Simulation summary

r2SCAN gives a substitutional chromium impurity at the indium site in In1 Ni3 (P63/mmc) (1 of 6 replaced) a lattice parameter a of 5.237 Å, a unit cell dimension c of 4.182 Å, a mean dopant-site bond length (CN = 12) of 2.565 Å and a relative change in volume per atom of -1.938 %. PET-OMAD-S+D3(BJ) (machine-learned potential) gives B7 Mg1 (Imma) a formation energy of -0.17 eV atom⁻¹. vdW-DF predicts that Zr3S2Se4 (C2/m) (remark: doubtful) has a CBM effective mass of 0.51 m_0. PBEsol predicts that a (001)-oriented Ni1 S1 Sb1 surface (P213) (11.7 Å thick layer) has a surface energy σ of 0.64 J m⁻².